According to PBE0-D3(BJ)//ωB97X-D3(BJ), gaseous SiCl(OMe)3 (name: chlorotrimethoxysilane) (remark: not checked against measurements) has a vertical ionization energy of 10.31 eV and an adiabatic ionization energy of 9.68 eV.

According to r²SCAN, a vacancy–vacancy defect pair (V_O–V_O) in rutile tin dioxide (P42/mnm, tetragonal) (q = +2) (remark: such values missed their lab check) has a ΔEB(O 1s) relative to the perfect crystal (initial state, mean of 4 atoms 2.6 Å from the defect centre) of 0.77 eV and a ΔEB(O 1s) relative to the perfect crystal (initial state, mean of 8 atoms 3.9 Å from the defect centre) of 0.93 eV.

At the r2SCAN+rVV10 level, the reaction N-SiH2(NEt2)* + NH2 → N-SiH(NEt2)* + NH3 (hydrogen abstraction by a radical; following N-H* + SiH2(NEt2)2 → N-SiH2(NEt2)* + HNEt2; the grafted Si is bonded to one NH of the surface) on β-Si3N4(0001) with 6.0 NH2 and 6.0 NH per nm² (1.50 nm² cell) shows an energy of the slab's highest occupied state with respect to vacuum after reaction and desorption of any gaseous byproduct of -3.77 eV, a post-reaction slab LUMO (vs. vacuum, any volatile product removed) of -1.71 eV and a shift in the cell's dipole toward the vacuum after the step and purge of any gaseous product, referenced to the pre-step surface of 0.00 e Å.

According to PBEsol on rescaled r2SCAN geometries, interstitial H in titanium disilicide (TiSi2) (Cmcm, orthorhombic) (another low-energy site, H with 2 Si and 2 Ti neighbors, 1.56 Å from the nearest ideal Si lattice position) (remark: not checked against measurements) has a relative energy E_rel with respect to the site most favoured by r2SCAN (H with 2 Si and 2 Ti neighbours, no zero-point correction) of 0.05 eV.

At the HSE level, polar orthorhombic (Pca21) Hf0.75Zr0.25O2 with Al on 12.5% of the cation sites and compensating vacancies on 3.12% of the O sites (stress-free, one quasi-random Hf21Zr7Al4O62 cell) (remark: not checked against measurements) shows a mean high-frequency relative permittivity of 4.26.

At the scalar-relativistic ωB97M-V level, a pair of neutral Mo and Xe atoms in vacuum (head-on impact, CM-frame energies, lowest electronic state obtained) (remark: not checked against measurements) shows a minimum approach distance at an energy of 1 eV of 2.543 Å, a minimum approach distance at an energy of 3 eV of 2.206 Å, a minimum approach distance at an energy of 10 eV of 1.872 Å, a minimum approach distance at an energy of 30 eV of 1.582 Å, a minimum approach distance at an energy of 100 eV of 1.265 Å and a minimum approach distance at an energy of 300 eV of 0.981 Å.

According to ωB97M-V//ωB97X-D3(BJ), the removal of H2O from gaseous AlCl3(OH2) to leave AlCl3 (remark: not checked against measurements) has a BDE at 0 K of 1.12 eV.

At the DD-RSH-CAM level, a substitutional Mg impurity at the Y site in YAG (YAG) (Ia-3d, cubic) (remark: a charge may not be stable; the host's gap may be too wide; this method missed its lab check) shows a transition level ε(3+/2+) measured from the VBM of 1.30 eV and a transition level ε(3+/2+) measured down from the CBM of 6.79 eV.

According to HSE06 ΔSCF on r2SCAN+rVV10 geometries, an N atom (in C12H31MoN4; bonded to H, C and Mo; accepting an H bond from O) of the adsorbed product of the step O-H* + Mo(NtBu)2(NMe2)2 → O-Mo(NtBu)(NHtBu)(NMe2)2* on (101) surface of α-cristobalite SiO2 with a single-silanol density of 4.9 nm⁻² (surface coverage 0.61 nm⁻²) (remark: not checked against measurements; the product may have lower forms) has a core-level N 1s binding-energy shift (relative to N bonded to C and Mo in gaseous Mo(NtBu)2(NMe2)2) of 0.91 eV.

According to r2SCAN + Boltzmann transport with a constant mean free path, rock-salt zirconium monoarsenide (r2SCAN-relaxed structure) (remark: this method missed its lab check; the lattice has imaginary phonons at 295 K in one or more functionals) has a 295 K Hall concentration (unsigned, from the mean Hall coefficient) of 3.15 ×10²² cm⁻³ and a 295 K Hall mobility per nm of MFP of 1.93 cm² V⁻¹ s⁻¹.

At the HSE06 ΔSCF on r2SCAN+rVV10 geometries level, a Cl atom (in BCl2; bonded to B, and to 2 Hf of the surface) of reacted BCl3 (split into BCl2 (on Hf and O) and Cl (on Hf)) on clean m-HfO2(001) (surface coverage 0.95 nm⁻²) (remark: its lab check passed, but had no case like this; the surface is metastable, as it has a lower form; other products may be lower) shows a Cl 2p3/2 core ionization energy (relative to the vacuum level of the surface with no adsorbate, calibrated using one experimental peak) of 205.08 eV.

At the RPBE level, one layer of pseudomorphic Ta on Mo(110) (remark: the added element's arrangement is assumed) shows a WF of 4.64 eV.